DFT results

Q: What does SOGGA give for Al2Bi3In2P in P3m1, No. 156?
A: The formation energy per atom is 0.11 eV per atom.

Task: estimate the RPA@r²SCAN result for C3HfSi2 in Imm2, No. 44.
Answer: formation energy per atom -0.15 eV per atom